DFT results

ωB97M-V/SMD//B3LYP-D4 with no outer waters predicts that the aqueous conversion of [Bi(CH3N5)2(OH)2(H2O)]⁺ (roughly square pyramidal, singlet, ligand bound by 2 ring N, protonated at ring N ×2) to [Bi(CH3N5)2(OH)2]⁺ (seesaw, singlet, ligand bound by 2 ring N, protonated at ring N ×2) (balanced by liquid water; ligand, in any protonation state: 5-aminotetrazolate) (remark: not checked against measurements) has a standard Gibbs energy change at 25 °C of -7.9 kJ/mol.
LC-ωPBE-D3(BJ)/SMD//B3LYP-D4 with no outer waters predicts that the aqueous conversion of [Mn(SO4)(OH)(H2O)4]⁻ (distorted octahedral, sextet, ligand bound by 1 sulfuryl O) to [Mn(SO4)(OH)(H2O)3]⁻ (trigonal bipyramidal, sextet, ligand bound by 1 sulfuryl O) (balanced by liquid water; ligand, in any protonation state: sulfate) (remark: not checked against measurements) has a standard Gibbs energy change at 25 °C of -12.1 kJ/mol.